* WSi2As2P2 (R3m): HSE06 calculated min. direct gap 0.94 eV
* Tl₂CdSiTe₄ (#121): HSE06 calculated min. direct gap 1.06 eV
* Si2B3O6N (R32): r2SCAN calculated min. direct gap 5.81 eV
* Ag₂MgSiSe₄ (#82): HSE06 calculated min. direct gap 2.27 eV
* La₂Al₃O₆N (#113): r2SCAN calculated min. direct gap 4.44 eV
* KNa₂CoV₂O₈ (#164): HSE06 calculated min. direct gap 4.05 eV
* CaZnGaSi₅As₂ (#164): HSE06 calculated min. direct gap 1.45 eV
* Cd₂Te₃O₈ (#1): HSE06 calculated min. direct gap 4.68 eV
* Gd₃O₃N (#160): HSE06 calculated min. direct gap 4.02 eV
* ordered Mg₀.₇₅Hg₀.₂₅Po (#31): HSE06 calculated min. direct gap 1.06 eV
* Ag2ZnSiO4 (I-4): r2SCAN calculated min. direct gap 1.26 eV
* BaSr₃In₆Ga₂Ge₁₅ (#146): r2SCAN calculated min. direct gap 0.68 eV
* Hf2TiGeO8 (I-4): r2SCAN calculated min. direct gap 4.01 eV
* Pb2FeRuO6 (R3): HSE06 calculated min. direct gap 2.05 eV, density 8.96 g/cm³, formation energy ΔE_cp relative to the most competing phases 58 meV per atom
* Sc₄Ga₂O₉ (#36): HSE06 calculated min. direct gap 5.38 eV, density 4.56 g/cm³, formation energy ΔE_cp relative to the most competing phases 41 meV per atom
* Pb₂ZnO₃ (#36): HSE06 calculated min. direct gap 3.64 eV, calculated E_gap with SO coupling 3.45 eV, density 7.55 g/cm³, formation energy ΔE_cp relative to the most competing phases 36 meV per atom